1. Sc2HfIr9 [P4/mmm], 193Ir Mössbauer spectrum: DFT (r2SCAN) mean isomer shift against Ir metal 0.62 mm/s
2. Fr3RhF6 (francium rhodium fluoride) [Fm-3m, cubic]: DFT (r2SCAN) formation energy -2.6 eV per atom
3. C6H16Br2GeP2 [C2/c]: r2SCAN+rVV10 band centre from the valence band top (filled shells, H 1s) -5.44 eV, electrons per atom (filled shells, Br 4p) 5.6, band centre from the valence band top (filled shells, Br 4p) -1.26 eV
4. Tl3Mg2PaS6 (thallium magnesium protactinium sulfide) [C2/m, monoclinic]: hybrid DFT (HSE06) computed band gap 2.1 eV
5. Sr2ZrNbO6 (strontium zirconium niobium oxide) [P4/mmm, tetragonal]: hybrid DFT (HSE06) sizes of the largest moments within atomic spheres (Nb) 0.25 μB
6. Bi6MgO15P2 [C2, monoclinic]: DFT (r2SCAN) electrons per atom (filled shells, Bi 6s) 1.8, band centre from the valence band top (filled shells, Bi 6s) -7.96 eV, electrons per atom (filled shells, Bi 6p) 1.3, band centre from the valence band top (filled shells, Bi 6p) -3.40 eV, electrons per atom (filled shells, P 3p) 1.0, band centre from the valence band top (filled shells, P 3p) -4.94 eV
7. TiHf3As2P2 [P3m1, trigonal]: DFT (r2SCAN) interband ε2 (3 eV) 11, interband ε2 (5 eV) 9.3
8. SrBi6O20P4 [P-1, triclinic]: DFT (r2SCAN) electrons per atom (filled shells, O 2p) 5.0, band centre from the valence band top (filled shells, O 2p) -2.62 eV
9. K4Ti2(O2)2F8·H2O [C2/c]: DFT (r2SCAN) quadrupole coupling size (H) 0.265 MHz, highest NQR line (H) 0.205 MHz
10. intermetallic Ba2Zn2Sn [Cmmm, orthorhombic]: DFT (r2SCAN) electrons per atom (filled shells, Ba 5p) 6.0, band centre from the Fermi level (filled shells, Ba 5p) -13.91 eV, electrons per atom (filled shells, Zn 3d) 10, band centre from the Fermi level (filled shells, Zn 3d) -7.41 eV, electrons per atom (filled shells, Sn 5s) 1.8, band centre from the Fermi level (filled shells, Sn 5s) -6.75 eV
11. intermetallic NaTi3Bi5 [P6/mmm, hexagonal]: r2SCAN+rVV10 plasma frequency 3.75 eV, rms Fermi velocity 5.99 ×10⁵ m/s, resistivity times mean free path 22.0 ×10⁻¹⁶ Ω m², lowest plasma frequency 1.46 eV, highest plasma frequency 4.48 eV, resistivity times mean free path along best axis 15.6 ×10⁻¹⁶ Ω m²
12. intermetallic SrMgCu2Ga2 [P-3m1, trigonal]: DFT (r2SCAN) nearest neighbours (Cu–Ga) 2.48 Å, nearest neighbours (Mg–Cu) 2.76 Å, nearest neighbours (Sr–Ga) 3.35 Å